Computed values

Calculations on a neutral sodium vacancy in NaAg2 (Fd-3m, #227) (24-atom cell) with LAK yield a DOS near E_F (about ±0.4 eV) of 0.268 states/eV per atom.
Calculations on Li3Ag (P6_3/mmc, #194) with LDA yield a DOS near E_F (about ±0.4 eV) of 0.355 states/eV per atom.
With LDA, we obtain for a neutral Co-on-Ti antisite in TiCrCo4 (F-43m) (24-atom cell) a DOS near E_F (about ±0.4 eV) of 1.800 states/eV per atom, a spin polarisation in the vicinity of the Fermi level of -3.44 %, a total magnetization of the cell of 23.68 μ_B and a highest spin moment of any atom of 2.105 μ_B.
With PBEsol, we obtain for a neutral Sc vacancy in ScZrCu2 (P4/mmm) (32-atom cell) a DOS near E_F (about ±0.4 eV) of 0.991 states/eV per atom.
With PBE, we obtain for selenium at the arsenic position (1-fold site) in RbHg4As3 (P4/mmm, #123) (8.33% Se) a DOS near E_F (about ±0.4 eV) of 0.335 states/eV per atom.
Calculations on palladium at the ruthenium position (site 4 of 5) in Ru9Rh (P-6m2, #187) (11.1% Pd) with r2SCAN yield a DOS near E_F (about ±0.4 eV) of 0.913 states/eV per atom.
With GFN1-xTB (tight binding), we obtain for arsenic at the selenium position (site 3 of 4) in NbW2MoSe8 (P-6m2, #187) (1 in 24) a DOS near E_F (about ±0.4 eV) of 0.391 states/eV per atom.
With PBEsol, we obtain for Au2InSnBi2 (R3m, #160) a DOS near E_F (about ±0.4 eV) of 0.421 states/eV per atom.
Calculations on phosphorus at the carbon position in rock salt zirconium monocarbide (1 in 16) with rVV10 yield a DOS near E_F (about ±0.4 eV) of 0.175 states/eV per atom.
With PBEsol, we obtain for a substitutional gold impurity in hcp cadmium metal (1 in 36) a DOS near E_F (about ±0.4 eV) of 0.254 states/eV per atom.
Calculations on InAl2N2P (P3m1) with r2SCAN+rVV10 yield a DOS near E_F (about ±0.4 eV) of 0.058 states/eV per atom.
With PBEsol, we obtain for Sn2Ge5Si (P3m1, #156) a DOS near E_F (about ±0.4 eV) of 0.128 states/eV per atom.
With PBE, we obtain for a neutral silver-on-indium antisite in α′-Ag3In (32-atom cell) (remark: doubtful) a DOS near E_F (about ±0.4 eV) of 0.306 states/eV per atom.
With PW91, we obtain for Mn2P (dimanganese phosphide) (P-62m, #189) a DOS near E_F (about ±0.4 eV) of 0.839 states/eV per atom, a spin polarisation in the vicinity of the Fermi level of 31.53 % and a highest spin moment of any atom of 2.728 μ_B. Experimentally, it has an ordered moment of 0.02 μB (hexagonal, for Mn, 4.2 K, Mn I site).
Calculations on WMoP2I2 (Pmc21) with optB86b-vdW yield a DOS near E_F (about ±0.4 eV) of 0.605 states/eV per atom.
With LAK, we obtain for Zr2CN (P-3m1, #164) a DOS near E_F (about ±0.4 eV) of 0.214 states/eV per atom.
With PBEsol, we obtain for body-centered cubic molybdenum a DOS near E_F (about ±0.4 eV) of 0.647 states/eV per atom.
With r2SCAN, we obtain for a 2D sheet of TaWMoS6 a DOS near E_F (about ±0.4 eV) of 0.269 states/eV per atom.
Calculations on A15 V3Ge (Pm-3n, #223) with PBE (remark: doubtful) yield a DOS near E_F (about ±0.4 eV) of 1.145 states/eV per atom.
Calculations on selenium at the chlorine position in ZrTiCl6 (P-31m, #162) (16.7% Se) with PBE+D3(BJ) yield a DOS near E_F (about ±0.4 eV) of 0.195 states/eV per atom, a total magnetization of the cell of 0.079 μ_B and a highest spin moment of any atom of 0.051 μ_B.
Calculations on bismuth at the tin position in delta-AuSn (P6_3/mmc, #194) (1 in 16) with r2SCAN (remark: doubtful) yield a DOS near E_F (about ±0.4 eV) of 0.324 states/eV per atom.
With rSCAN, we obtain for Hf3MoW2N6 (P-62m) a DOS near E_F (about ±0.4 eV) of 0.350 states/eV per atom.
With RPBE, we obtain for LaPd5 (P6/mmm, #191) a DOS near E_F (about ±0.4 eV) of 0.698 states/eV per atom.
With r2SCAN+SOC, we obtain for ThSi (Pnma) a DOS near E_F (about ±0.4 eV) of 0.643 states/eV per atom.
With PBE, we obtain for TaV3Zr4C4N4 (P3m1, #156) a DOS near E_F (about ±0.4 eV) of 0.633 states/eV per atom, a spin polarisation in the vicinity of the Fermi level of 1.04 % and a highest spin moment of any atom of 0.345 μ_B.
Calculations on nitrogen at the boron position in ThB2C (R-3m, #166) (1 in 12) with PBEsol yield a DOS near E_F (about ±0.4 eV) of 0.305 states/eV per atom.
Calculations on TiNb2Mo4 (Cm, #8) with LDA yield a DOS near E_F (about ±0.4 eV) of 0.839 states/eV per atom.
Calculations on Nb2C (niobium subcarbide) (P-3m1, #164) with r2SCAN yield a DOS near E_F (about ±0.4 eV) of 0.412 states/eV per atom.
Calculations on a neutral germanium vacancy in Ti5Ge3 (P6_3/mcm, #193) (32-atom cell) with r2SCAN yield a DOS near E_F (about ±0.4 eV) of 0.790 states/eV per atom.
With revPBE+D3(BJ), we obtain for gallium at the silicon position in LaCu2Si2 (I4/mmm, #139) (1 in 10) a DOS near E_F (about ±0.4 eV) of 0.293 states/eV per atom.
Calculations on a neutral iridium-on-silicon antisite (next to 6 Ir and 3 Ti) in Ti3Ir3GeSi2 (P3, #143) (27-atom cell) with r2SCAN yield a DOS near E_F (about ±0.4 eV) of 0.523 states/eV per atom.
Calculations on a neutral Si-on-V antisite in ScVSi2S2 (P4mm) (24-atom cell) with PBEsol yield a DOS near E_F (about ±0.4 eV) of 0.321 states/eV per atom.